First-principles data

BiCa2Ba2SbN [I4mm, No. 107] by r²SCAN+rVV10 → Im ε_inter at ħω = 0.5 eV 24, Im ε_inter at ħω = 0.75 eV 5.9, Im ε_inter at ħω = 1 eV 4.7, Im ε_inter at ħω = 1.25 eV 4.0, Im ε_inter at ħω = 1.5 eV 1.4, Im ε_inter at ħω = 2 eV 1.1
PtCaSrBa2 [P4/mmm, No. 123] by r2SCAN → Im ε_inter at ħω = 3 eV 4.9, Im ε_inter at ħω = 5 eV 2.8
Ag4AuZn10 [C2/m] by r2SCAN → Im ε_inter at ħω = 0.5 eV 53, Im ε_inter at ħω = 0.75 eV 28, Im ε_inter at ħω = 1 eV 32, Im ε_inter at ħω = 1.25 eV 32, Im ε_inter at ħω = 1.5 eV 23, Im ε_inter at ħω = 2 eV 8.8
ZnMg14Si [P-6m2, No. 187] by r2SCAN → Im ε_inter at ħω = 0.5 eV 164, Im ε_inter at ħω = 0.75 eV 112, Im ε_inter at ħω = 1 eV 74, Im ε_inter at ħω = 1.25 eV 58, Im ε_inter at ħω = 1.5 eV 37, Im ε_inter at ħω = 2 eV 16
Ga5Rh9Ca4 [R-3m, No. 166] by r2SCAN → Im ε_inter at ħω = 3 eV 7.1, Im ε_inter at ħω = 5 eV 5.8
Ag2MgSb [P4/mmm, No. 123] by r2SCAN → Im ε_inter at ħω = 0.5 eV 1.6, Im ε_inter at ħω = 0.75 eV 4.7, Im ε_inter at ħω = 1 eV 7.9, Im ε_inter at ħω = 1.25 eV 13, Im ε_inter at ħω = 1.5 eV 16, Im ε_inter at ħω = 2 eV 28
TaRh6Sn [P4/mmm] by r2SCAN → Im ε_inter at ħω = 0.5 eV 59, Im ε_inter at ħω = 0.75 eV 47, Im ε_inter at ħω = 1 eV 51, Im ε_inter at ħω = 1.25 eV 46, Im ε_inter at ħω = 1.5 eV 42, Im ε_inter at ħω = 2 eV 32
Pt2PdRh [R-3m, No. 166] by r2SCAN → Im ε_inter at ħω = 0.5 eV 150, Im ε_inter at ħω = 0.75 eV 97, Im ε_inter at ħω = 1 eV 69, Im ε_inter at ħω = 1.25 eV 42, Im ε_inter at ħω = 1.5 eV 31, Im ε_inter at ħω = 2 eV 22
Sn2Pd3Sr2 [C2/m, No. 12] by r2SCAN → Im ε_inter at ħω = 0.5 eV 31, Im ε_inter at ħω = 0.75 eV 37, Im ε_inter at ħω = 1 eV 32, Im ε_inter at ħω = 1.25 eV 27, Im ε_inter at ħω = 1.5 eV 19, Im ε_inter at ħω = 2 eV 12
Ba2IrPtAl4 [Amm2] by r2SCAN → Im ε_inter at ħω = 0.5 eV 47, Im ε_inter at ħω = 0.75 eV 39, Im ε_inter at ħω = 1 eV 35, Im ε_inter at ħω = 1.25 eV 23, Im ε_inter at ħω = 1.5 eV 14, Im ε_inter at ħω = 2 eV 8.5
AlCuCa [Pbcm, No. 57] by r2SCAN → Im ε_inter at ħω = 0.5 eV 113, Im ε_inter at ħω = 0.75 eV 62, Im ε_inter at ħω = 1 eV 37, Im ε_inter at ħω = 1.25 eV 24, Im ε_inter at ħω = 1.5 eV 23, Im ε_inter at ħω = 2 eV 14
AlAu3Ag2 [Cmmm, No. 65] by r2SCAN → Im ε_inter at ħω = 3 eV 4.9, Im ε_inter at ħω = 5 eV 4.1
Hf2NiS4 [Fd-3m, No. 227] by r2SCAN → Im ε_inter at ħω = 0.5 eV 17, Im ε_inter at ħω = 0.75 eV 18, Im ε_inter at ħω = 1 eV 22, Im ε_inter at ħω = 1.25 eV 26, Im ε_inter at ħω = 1.5 eV 20, Im ε_inter at ħω = 2 eV 8.0
ordered LaIn1.5Ga0.5 [Pmm2, No. 25] by r2SCAN → Im ε_inter at ħω = 0.5 eV 11, Im ε_inter at ħω = 0.75 eV 9.2, Im ε_inter at ħω = 1 eV 16, Im ε_inter at ħω = 1.25 eV 28, Im ε_inter at ħω = 1.5 eV 29, Im ε_inter at ħω = 2 eV 15
AlZnTa4C2 [P-6m2, No. 187] by r2SCAN → Im ε_inter at ħω = 3 eV 15, Im ε_inter at ħω = 5 eV 8.9
Ga2Zn2Pd2Mg [R-3m, No. 166] by r2SCAN → Im ε_inter at ħω = 0.5 eV 25, Im ε_inter at ħω = 0.75 eV 18, Im ε_inter at ħω = 1 eV 19, Im ε_inter at ħω = 1.25 eV 21, Im ε_inter at ħω = 1.5 eV 22, Im ε_inter at ħω = 2 eV 21
PtPd2La [P4/mmm, No. 123] by r2SCAN → Im ε_inter at ħω = 3 eV 17, Im ε_inter at ħω = 5 eV 13
SnNiMg [F-43m, No. 216] by r2SCAN → Im ε_inter at ħω = 0.5 eV 54, Im ε_inter at ħω = 0.75 eV 28, Im ε_inter at ħω = 1 eV 9.5, Im ε_inter at ħω = 1.25 eV 5.5, Im ε_inter at ħω = 1.5 eV 7.3, Im ε_inter at ħω = 2 eV 7.9
NbZr2HfN [P4/mmm, No. 123] by r2SCAN → Im ε_inter at ħω = 3 eV 17, Im ε_inter at ħω = 5 eV 8.9
GaZn11La [C2/m, No. 12] by r2SCAN → Im ε_inter at ħω = 0.5 eV 56, Im ε_inter at ħω = 0.75 eV 41, Im ε_inter at ħω = 1 eV 42, Im ε_inter at ħω = 1.25 eV 47, Im ε_inter at ħω = 1.5 eV 57, Im ε_inter at ħω = 2 eV 44
Ru3V2Zr [P4/mmm, No. 123] by r2SCAN → Im ε_inter at ħω = 3 eV 30, Im ε_inter at ħω = 5 eV 13
Zn5PtY6 [Cmmm, No. 65] by r2SCAN → Im ε_inter at ħω = 3 eV 12, Im ε_inter at ħω = 5 eV 5.7
Te [Pnnm, No. 58] by r²SCAN+rVV10 → Im ε_inter at ħω = 3 eV 9.2, Im ε_inter at ħω = 5 eV 5.1
Al5TlAc5 [P-6m2, No. 187] by r2SCAN → Im ε_inter at ħω = 0.5 eV 61, Im ε_inter at ħω = 0.75 eV 52, Im ε_inter at ħω = 1 eV 44, Im ε_inter at ħω = 1.25 eV 41, Im ε_inter at ħω = 1.5 eV 34, Im ε_inter at ħω = 2 eV 27
Au5Cu4Ge [P4/mmm, No. 123] by r2SCAN → Im ε_inter at ħω = 3 eV 8.6, Im ε_inter at ħω = 5 eV 5.2
Al2Ga2Ca2Ba [R-3m, No. 166] by r2SCAN → Im ε_inter at ħω = 3 eV 12, Im ε_inter at ħω = 5 eV 5.4
La8As3Se4S [R-3m, No. 166] by r²SCAN+rVV10 → Im ε_inter at ħω = 3 eV 4.5, Im ε_inter at ħω = 5 eV 6.6
Sc2Cu4Zn3 [C2/m] by r2SCAN → Im ε_inter at ħω = 3 eV 9.9, Im ε_inter at ħω = 5 eV 9.3
Au5Ba6P [Immm, No. 71] by r2SCAN → Im ε_inter at ħω = 0.5 eV 56, Im ε_inter at ħω = 0.75 eV 24, Im ε_inter at ħω = 1 eV 12, Im ε_inter at ħω = 1.25 eV 9.3, Im ε_inter at ħω = 1.5 eV 8.4, Im ε_inter at ħω = 2 eV 8.7
Y2NiGa3 [P3m1] by r2SCAN → Im ε_inter at ħω = 0.5 eV 42, Im ε_inter at ħω = 0.75 eV 47, Im ε_inter at ħω = 1 eV 35, Im ε_inter at ħω = 1.25 eV 27, Im ε_inter at ħω = 1.5 eV 26, Im ε_inter at ħω = 2 eV 25
PdLaSr [Cmcm, No. 63] by r²SCAN+rVV10 → Im ε_inter at ħω = 0.5 eV 43, Im ε_inter at ħω = 0.75 eV 30, Im ε_inter at ħω = 1 eV 23, Im ε_inter at ħω = 1.25 eV 22, Im ε_inter at ħω = 1.5 eV 16, Im ε_inter at ħω = 2 eV 9.9
Zn2Mg15La2 [R-3m, No. 166] by r2SCAN → Im ε_inter at ħω = 3 eV 11, Im ε_inter at ħω = 5 eV 1.9